Simulation summary

With HSE06 ΔSCF on r2SCAN geometries, we obtain for the vacancy–C complex (VP–CP) in zinc-blende InP (charge 0, atom: In with 1 C at 2.18 Å and 2 P at 2.55 to 2.56 Å, 2.2 Å from the defect) (remark: such values missed their lab check, which had only other elements; one k-point can split like atoms by about 0.3 eV) an E<sub>B</sub>(In 3d) − E<sub>B</sub>(In 3d, perfect crystal) of 0.30 eV.
With DD-PBE0 on HSE06 geometries, we obtain for Sn on Hf's site next to W on Hf's site in monoclinic HfO2 [P21/c] (charge 0, spin 1, about C1 symmetry, nucleus: Hf with 7 O at 2.04 to 2.25 Å, 3.41 Å from the atom with the most spin) (remark: hardly checked against measurements for such a metal; the isotropic part lacks core polarization) an isotropic hyperfine coupling constant of ¹⁷⁷Hf of 5.97 MHz and a ¹⁷⁷Hf anisotropic hyperfine parameter b (A∥ = a + 2b) of 0.22 MHz.
With PBEsol (partly with r2SCAN force constants) + T-matrix and Boltzmann transport, we obtain for La on Be's site in wurtzite BeO [P63mc] (charge +1, no free-carrier scattering, 1e20 defects/cm³) (remark: the same calculation in r2SCAN missed its lab check on dopants that give free carriers; the defect's scattering is probably a little low) an in-plane (⊥ c) lattice thermal conductivity at 300 K of 115 W/m-K and a lattice contribution to the thermal conductivity in the c direction at 300 K of 128 W/m-K.
Calculations on the band of the bend of OH bonded to Hf (mixed with the torsion of OH bonded to Si; one mode per cell) at the reacting site after the step Hf-O-H* + HfCl4 → Hf-O-HfCl3* + HCl (earlier: HfCl4 binds at O-H and loses Cl as HCl, then H2O replaces the grafted group's Cl with OH, releasing HCl (three times)) on α-cristobalite SiO<sub>2</sub>(101) surface with 4.9 single silanol groups per nm² (1.6 nm² per periodic cell) with r2SCAN+rVV10 (remark: such values missed their lab check in r2SCAN+rVV10; the product may have lower forms) yield a harmonic vibrational frequency of 469 cm^-1 and a harmonic wavenumber ν̃ of the deuterated analogue (D instead of H) of 361 cm^-1.
With r²SCAN, we obtain for B trapped at a vacancy of Si in ZrSi<sub>2</sub> [No. 63] (the lowest of the inequivalent Si sites, B next to 2 Si, including the vacancy's formation, B taken from α-rhombohedral B, removed Si referred to the pure element) (remark: not checked against measurements) a solution energy without ZPE correction of 0.27 eV.
Calculations on a Si atom (bonded to 2 O at 1.62 to 1.63 Å and 2 Si at 2.37 to 2.42 Å; bonded to the added O; 0.9 Å into the Si from the interface) at a regular Si-Si bond with added O (charge 0; 0.9 Å into the Si from the interface) in a stack of Si<sub>4</sub>O<sub>5</sub>N<sub>2</sub>/Si(001) interface with r2SCAN ΔSCF on HSE06 geometries (remark: atoms' shifts narrowly missed their lab check; one small model of the interface; the frozen core made Si's shifts 12% too large in test molecules) yield a ΔBE (Si 2p, same atom, with defect minus without) of 0.64 eV.
With r2SCAN+rVV10//rev-vdW-DF2, we obtain for the reaction cyclo[CH2CH2CH2CH2CH2]* → cyclo[CH2CH2CH2CH2CH]* + H* on Al-terminated NiAl(100) (remark: not checked against measurements) a reaction energy with each species adsorbed separately of -0.71 eV.
With r2SCAN molecular dynamics, we obtain for the recoil ejection of Si from the surface of Si(111), with one Cl on each top Si atom (kick along the outward normal to the Si atom, which has 4 Si-Si bonds to the surface and lies 2.83 Å below the highest atom, 1.15 nm² cell at 0 K, one trajectory after a recoil of 14.1 eV) a maximum restoring force on the Si atom of 5.05 eV/Å, a silicon height increase Δh at peak force of 1.97 Å, an exit angle relative to the surface normal as the silicon breaks free of 19 °, a kinetic energy of Si parallel to the surface at the moment of escape of 0.09 eV, a slab KE as Si clears the surface of 2.11 eV and a maximum substrate atom displacement at the moment of Si escape of 0.70 Å.
Calculations on a N interstitial (N<sub>i</sub>) in HfZrO<sub>4</sub> [No. 7] (total magnetic moment 1 μB for q = 0 and 0 μB for q = -1) with HISS (remark: one vibration describes it poorly; the host also self-traps holes; such barriers missed their lab check, and real ones can be far lower) yield a ΔE<sub>b</sub> for hole capture, q = -1 (classical, from potential energy curves along the configuration coordinate) of 0.50 eV and a non-radiative hole-capture barrier by Marcus theory, starting from charge state -1 of 0.27 eV.
Calculations on the vacancy–N complex (V<sub>Al</sub>–N<sub>i</sub>) in Al<sub>5</sub>Mo [No. 167] (vacancy on the 12c Al site, in a hole beside the vacant site) with r²SCAN (remark: probably only metastable against splitting into two defects) yield a ΔV<sub>rel</sub>, 192-site supercell of 7.1 Å³, a d<sub>min</sub>(defect–Al) of 1.81 Å and a N–vacancy-centre distance of 2.32 Å.
Calculations on a Zn atom (bonded to 4 O; 2.21 Å from the defect) at interstitial H (charge -1; as a hydroxyl; nearest metals Zn at 2.2 Å, Zn at 2.4 Å, Zn at 2.4 Å, Zn at 2.5 Å and Zn at 2.6 Å) in a-Ga-Zn-O (cation ratio Ga:Zn = 1:2) with r²SCAN (remark: such values missed their lab check; a learned potential made the glass; metals trap two of the electrons, and in HSE06 such forms are almost never as stable as charge +1; includes a lasting rearrangement of the glass) yield a QCC C_Q for Zn-67 of 32.2 MHz and an EFG asymmetry parameter η of 0.32.
With rev-vdW-DF2 on r2SCAN+rVV10 geometries, we obtain for one N2 molecule in amorphous Hf<sub>2</sub>Si<sub>2</sub>O<sub>5</sub>N<sub>2</sub> network (remark: not checked against measurements; a learned potential made the glass; for the intact gas, which may also react with the glass; in some cells the barrier is only a lower bound for its path, or the gas is partly an ion, which semilocal DFT favours) a median activation energy of permeability for 5 model cells (peak of the lowest-barrier path across the glass, gas-phase reference) of 2.81 eV and a median migration energy E<sub>m</sub> of 5 model cells (deepest site to the peak of the lowest-barrier path across the glass) of 2.63 eV.
Calculations on AlCpI adsorbed on Al/Cu-terminated η2-CuAl(001) (axes b < c < a) with RPBE//rev-vdW-DF2 (remark: the same calculation in rev-vdW-DF2 missed its lab check; an adsorbate has partly split) yield a reaction energy to form it from solid aluminum and gaseous CH<sub>4</sub>, HI and H<sub>2</sub> of 4.99 eV.
With HSE06 ΔSCF on r2SCAN geometries, we obtain for an O atom (neighbours Ga at 1.87 Å (which has 5 O), Zn at 1.87 Å (4 O), Zn at 2.00 Å (5 O); 3.89 Å from the defect) at an O vacancy holding one H (charge -1; as H on metal; the missing O was bonded to 1 In, 1 Ga and 2 Zn; nearest metals Zn at 1.5 Å, Ga at 1.7 Å, Zn at 2.0 Å, In at 2.6 Å and Ga at 3.5 Å) in amorphous In-Ga-Zn-O (In:Ga:Zn = 1:3:6) (remark: not checked against measurements; a learned potential made the glass; metals trap two of the electrons, and in HSE06 such forms are almost never as stable as charge +1; without the cell's charged background, about 0.2 eV higher per unit of positive charge) a ΔBE(O 1s) relative to the O mean in the defect-free film of -0.39 eV.
Calculations on a polar Pca2_1 ZrO<sub>2</sub>(001) slab between the (110) faces of two tungsten electrodes shorted together (8 cation planes thick, bcc W strained to fit the film, abrupt single-domain model, polarization counted from cubic fluorite, with 1/2 O removed and 1/2 F added for each outermost cation at its top interface, polarized toward the top interface, at the interface that the polarization points away from) with r2SCAN+rVV10 (remark: not checked against measurements) yield an interfacial separation (outermost film cations to first electrode plane) of 2.78 Å, an interface-plane rumpling on the electrode side of 0.23 Å, an areal Bader charge density of the nearer half of the electrode of 3.03 e/nm², an average Bader charge per O atom in the film's outermost O layer of -1.26 e and a maximum O–cation rumpling at the film's termination (positive for O outward) of 1.39 Å.
Calculations on Pd on Ta's site in Ta5N6 [P63/mcm] (the lowest of the inequivalent sites) with RPBE on r2SCAN geometries (remark: not checked against measurements) yield a defect formation energy of dissolved Pd, chemical potentials fixed by bulk Pd and bulk Ta of 3.11 eV.
Calculations on a CuInP2S6-type AgLaP2S6 monolayer (in a form with no polar shift, on its own relaxed lattice) with GGA-PBEsol (remark: not checked against measurements) yield an energy measured from the polar state of 164.06 meV per 10-atom cell.
With HSE, we obtain for polar orthorhombic (Pca21) HfO<sub>2</sub> with Mg on 3.12% of the cation sites and W on 3.12% of the cation sites (relaxed lattice parameters and positions (zero stress), one Hf<sub>30</sub>MgWO<sub>64</sub> SQS, no configurational averaging) (remark: not checked against measurements) an orientationally averaged ε<sub>∞</sub> of 4.44.
Calculations on single Ga adatom on a free-standing pristine 1T-SnS<sub>2</sub> monolayer with r2SCAN+rVV10 (remark: this method missed its lab check; a lower state that displaces an atom of the sheet isn't counted) yield an E<sub>ads</sub> at the most favorable site, referenced to the isolated atom, positive for binding of 2.25 eV and an energy change on moving one Ga atom from the bulk to its most stable site of 0.78 eV.
Calculations on the band of the bend of CH bonded to two C (the 7th highest in wavenumber of 9 such; one mode per cell) at the reacting site after the step N-H* + SiPh(OMe)3 → N-SiPh(OMe)2* + MeOH on β-Si<sub>3</sub>N<sub>4</sub>(0001) surface terminated with 6.0 NH<sub>2</sub> and 6.0 NH per nm² (1.5 nm² per periodic cell) with GGA-PBEsol (remark: such values missed their lab check in r2SCAN+rVV10; the product may have lower forms) yield a harmonic vibrational frequency of 841 cm^-1.
Calculations on S on Al's site at the coherent twin boundary on (111) in Al [No. 225] (referenced to the corresponding site in the bulk crystal) with RPBE on rescaled r2SCAN geometries (VASP) (remark: not checked against measurements; a lower structure may be missing) yield a segregation energy in a hexagonally stacked layer 0.0 Å from the fault centre of -0.197 eV and a relative energy of the site with local cubic stacking at a distance of 2.3 Å from the middle of the fault of -0.048 eV.
Calculations on Al-site Ca (CaAl) in Mo<sub>3</sub>Al [No. 223] with r²SCAN (remark: not checked against measurements) yield a defect formation energy of dissolved Ca, chemical potentials fixed by bulk Ca and bulk Al of 4.91 eV.
With r2SCAN with a full core hole, we obtain for an O atom (of a hydroxyl; neighbours Ga at 1.90 Å (which has 4 O), Ga at 2.06 Å (5 O); H at 0.977 Å; 0.98 Å from the defect) at interstitial H (charge +1; as a hydroxyl; nearest metals Ga at 2.4 Å, Ga at 2.6 Å, Ga at 2.9 Å, Ga at 2.9 Å and In at 3.1 Å) in a-In-Ga-O (cation ratio In:Ga = 1:5) (remark: such values missed their lab check; a learned potential made the glass; includes a lasting rearrangement of the glass) an O K-edge XAS onset shift vs. the same atom in the defect-free structure of 2.16 eV and a shift of the intensity-weighted mean energy of the O K-edge absorption vs. the same atom with the defect absent of 1.23 eV.
With LAK, we obtain for α-WB (remark: not checked against measurements) a ρλ along the a axis at constant λ of 9.13 ×10⁻¹⁶ Ω m², a (ρ₀λ)_c, constant mean free path of 14.6 ×10⁻¹⁶ Ω m² and a direction-averaged ρ₀λ product (constant mean free path approximation) of 10.4 ×10⁻¹⁶ Ω m².